compound  symmetry  case  theory  remark  result
clean tungsten (110) surface  -  dicarbonyl(cyclopentadienyl)cobalt adsorbed, 1.13 nm² cell, gas at 10 Pa  transition-state theory on rev-vdW-DF2//r2SCAN+rVV10  this method missed its lab check on desorption; the adsorbed molecule has a nearly broken bond  log₁₀ of the equilibrium fractional surface coverage of the undissociated molecule at 250 °C, reactions excluded 0.0
aqueous [Ti(H3SiO4)2(H2O)4]²⁺  -  octahedral, singlet, ligand bound by 2 O, protonated at O ×6; ligand, in any protonation state: silicate  B3LYP-D4/C-PCM with no outer waters  -  O–H bond length for the most positively charged H 0.973 Å; ZPVE 513.7 kJ/mol; titanium coordination number (CN) 6
amorphous-phase Ga₂O₃  -  Ga atom (bonded to 5 O at 1.85 to 2.09 Å), defect-free, quenched sample 4  r2SCAN with semicore states  such values missed their lab check; a learned potential made the glass; the sign means little, as η is near 1  gallium-71 quadrupolar coupling C_Q -9.7 MHz
the transition state for diffusion of O into the Cu(100) surface  -  1.7 O atoms/nm², between its most stable site up to 2.15 Å deep and that 2.15 to 4.3 Å deep  rev-vdW-DF2  -  maximum displacement of the host atoms 0.69 Å; host deformation energy 1.38 eV
N dangling bond (backed by three Ga) near the interface of SiO2 on the polar faces of GaN  -  0.8 Å into the GaN from interface 2, the N face, (000-1), of GaN against SiO2, total charge 0, reaction: N• + H2 → N-H + H  RPBE  one path at one site in one model; the reactants have a lower arrangement; not checked against measurements  initial-state energy, EIS, with the lone neutral dangling bond and H₂ in the gas phase as the energy zero 1.09 eV
the gas-phase dissociative electron attachment e⁻ + La(SH)3 → La(SH)2 + SH⁻  -  -  B2GP-PLYP-D3(BJ)//ωB97X-D3(BJ)  not checked against measurements  thermochemical threshold at 0 K 1.82 eV
otherwise H-covered Si(110)  -  band of the Ge-H stretch of GeH bonded to Ge and two Si (one mode per cell) at the reacting site after the step SiH4(g) → SiH3* + H* (at two bonded surface atoms (bare Ge and bare Ge)), 1.3 nm² cell  rev-vdW-DF2  the product may have lower forms  average length of the stretching bonds 1.557 Å
non-crystalline Al₂O₃ with 7.2 surface OH groups per square nanometer  -  reaction EtOH → OEt* + H* (by O-H scission; EtOH = ethanol), 1.11 nm² cell  rev-vdW-DF2//r2SCAN+rVV10  r2SCAN+rVV10 missed its lab check on barriers; one patch of a glass that a learned potential made; the slab has a lower form  activation energy Ea referenced to the adsorbed state 0.52 eV; transition-state energy referenced to the reactants at infinite separation -0.51 eV
4H-SiC  -  N in an interstitial position, 4H polytype, charge 0, spin 1/2, about Cs symmetry, nucleus: N with 1 C at 1.37 Å and 2 Si at 1.69 to 1.71 Å, part of the defect, 1.37 Å from the atom with the most spin  HSE06  -  a_iso(¹⁴N) -2.10 MHz; b(¹⁴N) in A∥ = a + 2b 4.45 MHz; ¹⁴N nuclear quadrupole coupling constant -3.37 MHz; asymmetry parameter of the electric-field-gradient (EFG) tensor 0.29; spin-up minus spin-down electron count in the atom's Voronoi cell 0.071 electrons; l = 1 component of the spin population in the atom's PAW sphere 0.040 electrons
anatase TiO₂  -  Gd substituting for Ti, with the pure elements as reservoirs  r2SCAN with HSE06 band edges  the guest's 4f shell is frozen; not checked against measurements  formation energy with the Fermi level at midgap 2.11 eV; most stable charge state with the Fermi level at midgap -1 e
methylated amorphous SiO2 (a model of SiOCH), with 2.8 Si-CH3 and 1.4 OH per nm²  -  reaction OH* + EtOH → OEt* + H2O (EtOH = ethanol), 1.45 nm² cell  r2SCAN+rVV10  not checked against measurements; one patch of a glass that a learned potential made; the slab may have a lower form  reaction energy with the products still adsorbed, referenced to the separated reactants -0.52 eV; reaction energy from the separated reactants to the separated products -0.18 eV; energy required to desorb the gaseous product 0.34 eV
amorphous Si3N4 with 4.3 NH2 and 4.3 NH per nm²  -  reaction N-H* + Ru(chd)(CO)3 → N-Ru(CO)3(chd·H)* (Ru(chd)(CO)3 = tricarbonyl(1,3-cyclohexadiene)ruthenium), 1.16 nm² cell, gas at 10 Pa  transition-state theory on optB88-vdW//r2SCAN+rVV10  r2SCAN+rVV10 missed its lab check on sticking probabilities; a lower path may exist; its edge-sharing tetrahedra may be unusually reactive; one patch of a glass that a learned potential made; the slab has a lower form; with estimated vibrations  log k (base 10, k in s⁻¹) for the surface reaction from the adsorbed state at 250 °C -8.2
amorphous InGaZnO4 of low density (5.24 g/cm³)  -  O atom (bonded to 1 In, 1 Ga and 2 Zn at 1.84 to 2.18 Å), defect-free, quenched sample 3  LAK on r2SCAN geometries  such values missed their lab check; a learned potential made the glass  ¹⁷O quadrupolar coupling constant C_Q 2.72 MHz
cubic AlAs  -  Pd substituting for Al  r2SCAN with HSE06 band edges  -  no-phonon line energy for electron trapping by the defect in charge state 0 1.15 eV; Franck-Condon shift dFC for capture of an electron by a center of charge 0 0.16 eV; average phonon energy ⟨ħω⟩ for electron trapping at a defect of charge 0 38 meV; S (Huang–Rhys, lower bound) for e⁻ capture at q = 0 4.4; classical electron capture barrier for charge state 0 1.46 eV; emission FWHM at 300 K for electron capture in charge state 0 0.24 eV
H/Ru(0001) (1 ML, fcc hollow)  -  C atom (bonded to 2 H, N and C) of intact adsorbed BuNH2, coverage 0.99 per nm²  PBEsol ΔSCF on r2SCAN+rVV10 geometries  not checked against measurements; the hole is probably overscreened in this small cell  core-level C 1s binding-energy shift (relative to C bonded to 2 H, N and C in gaseous BuNH2, after adding the adsorbate-free surface's work function) -0.42 eV
gas-phase reaction ZnF2 + H2S → ZnF(SH) + HF  -  -  transition-state theory on r2SCAN-D4//PBE0-D3(BJ)  not checked against measurements; the reactants first form a complex; the barrier from the reactants' complex may be much higher  log10(k_obs/s⁻¹) under pseudo-first-order conditions, 100 Pa co-reactant, 200 °C 6.6; log10(k_obs/s⁻¹) under pseudo-first-order conditions, 100 Pa co-reactant, 300 °C 6.1; log10(k_obs/s⁻¹) under pseudo-first-order conditions, 100 Pa co-reactant, 400 °C 5.8
N-doped 2H-WSe₂ (P63/mmc) with 2.08% of Se sites substituted (6.7×10²⁰ cm⁻³)  -  bulk layered crystal, periodic array of neutral dopants, at the undoped r2SCAN+rVV10 lattice, no spin-orbit coupling  LAK on r2SCAN+rVV10 geometries  not checked against measurements  computed host Eg without dopants 1.201 eV
reaction Ni(Me-amd)* → Ni* + Me-amd* on Ni-terminated δ-Ni2Si(100) (axes b < a < c)  -  Me-amd: N,N'-dimethylacetamidinate  harmonic transition-state theory on r2SCAN+rVV10//rev-vdW-DF2  the same calculation in rev-vdW-DF2 missed its lab check on barriers  lg(k_fwd/s⁻¹) at 200 °C 7.9; lg(k_fwd/s⁻¹) at 300 °C 8.8; lg(k_fwd/s⁻¹) at 400 °C 9.4; base-10 logarithm of the per-site reverse rate constant in s⁻¹ at 300 °C and unit coverages 10.3
tetragonal (P42/nmc) ZrO2 with La on 3.12% of the cation sites and Ta on 3.12% of the cation sites  -  stress-free, one quasi-random Zr30LaTaO64 cell  r2SCAN+rVV10  not checked against measurements  direction-averaged optical permittivity 5.10
gaseous MoBr2(CO)  -  name: dibromo(carbonyl)molybdenum  PBE0-D3(BJ)//ωB97X-D3(BJ)  -  ΔE_elec(triplet − quintet) 0.15 eV
isolated slab with 8 metal-atom layers built from bulk ferroelectric Pca21 HfO₂ in the (011) orientation  -  polar axis c, at -3% biaxial strain, with 1 × (OH⁻ added on the positive face and H⁺ added on the negative face) per 35 Å² cell  HSE06 on r2SCAN+rVV10 geometries  not checked against measurements; it may have no barrier to the lower form; sensitive to the arrangement of H; only metastable; the k-mesh can miss a band edge  electron affinity from the bulk CBM at the positive polar surface 1.90 eV; Eea relative to the bulk conduction-band edge (negatively polarised face) 1.08 eV
wurtzite AlN with Mg on 25% of the cation sites and Hf on 25% of the cation sites  -  stress-free, one quasi-random Al24Mg12Hf12N48 cell  HSE06  the same calculation in r2SCAN+rVV10 missed its lab check  high-frequency relative permittivity ε∞ perpendicular to c 4.78; electronic dielectric constant along [0001] 5.06
interstitial B impurity in the subsurface of Mo(321) (stepped)  -  1.8 B atoms/nm², most stable site up to 2.15 Å deep  rev-vdW-DF2  -  maximum displacement of the host atoms 0.75 Å; host deformation energy 1.57 eV
a regular O atom near the interface of amorphous SiO2 on amorphous InGaZnO4 (model 2)  -  2.1 Å into the amorphous InGaZnO4 from interface 2, total charge +1, reaction: O-H → H on another O, sought towards the channel's middle  HSE06 + transition-state theory with a kT/h prefactor  one path at one site in one model; an end point may not be fully relaxed; the reactants have a lower arrangement; not checked against measurements  log10 kf (kf in s⁻¹, ZPE-corrected) at 125 °C 6.2; log10 kf (kf in s⁻¹, ZPE-corrected) at 400 °C 9.2
gas-phase EI fragmentation pathway GeH(NH₂)₃ + e⁻ → [GeH(NH₂)₂]⁺ + NH₂ + 2e⁻  -  -  ωB97M-V//ωB97X-D3(BJ)  not checked against measurements  thermochemical threshold at 0 K 9.94 eV
the gas-phase dissociative ionization e⁻ + FeH2(CO)2 → FeH(CO)2 + H⁺ + 2 e⁻  -  -  ωB97M-V//ωB97X-D3(BJ)  not checked against measurements; a ground state's spin is unsure  thermochemical threshold at 0 K 15.94 eV
gaseous Me2NNH2  -  name: 1,1-dimethylhydrazine  binary-encounter-Bethe (BEB) theory on Hartree-Fock orbitals with an ωB97M-V threshold  -  maximum total electron-impact ionization cross section 10.3 Å²
N(CH₃)₂(ads) → CH₃NCH₂(ads) + H(ads) on TiN(100) with mixed N/Ti termination  -  -  r2SCAN+rVV10//rev-vdW-DF2  not checked against measurements  surface reaction energy ΔE, each adsorbate in its own cell 1.10 eV
loss of one H atom from adsorbed CH₃NH to the surface, forming CH₂NH* and H*, on Si-terminated TaSi₂(101̄2)  -  -  harmonic transition-state theory on RPBE//rev-vdW-DF2  -  lg(k_fwd/s⁻¹) at 200 °C -3.8; lg(k_fwd/s⁻¹) at 300 °C -0.9; lg(k_fwd/s⁻¹) at 400 °C 1.1
gaseous styrene  -  -  binary-encounter-Bethe (BEB) theory on Hartree-Fock orbitals with an ωB97M-V threshold  not checked against measurements  electron-impact ionization rate constant (Maxwellian EEDF, Te = 2 eV) 6.7e-16 m³/s; electron-impact ionization rate constant (Maxwellian EEDF, Te = 3 eV) 4.4e-15 m³/s; electron-impact ionization rate constant (Maxwellian EEDF, Te = 5 eV) 2.5e-14 m³/s; electron-impact ionization rate constant (Maxwellian EEDF, Te = 10 eV) 1.2e-13 m³/s
beta-LiPb  Pm3̄m  r2SCAN structure  LAK  the lattice has imaginary phonons at 295 K in one or more functionals  ρ₀ × λ, isotropic constant electron mean free path 8.37 ×10⁻¹⁶ Ω m²
gas-phase dissociative ionization e⁻ + WO2(OMe) → WO(OMe) + O⁺ + 2 e⁻  -  -  ωB97M-V//ωB97X-D3(BJ)  not checked against measurements  thermochemical threshold at 0 K 20.92 eV